Computed values

| formula | space group | theory | remark | excess enthalpy over a mechanical mixture of P4/mmm La₄AgAl and P4/mmm La₄AuAl [meV/atom] |
|---|---|---|---|---|
| La₈AgAuAl₂ | I4/mmm | BEEF-vdW | doubtful: the cell and its end members may not have kept one structure | -4.041 |